Calculated properties

According to HSE12s, rhombohedral ScPt2Ga4 in R-3m has a calculated energy gap of 0.00 eV.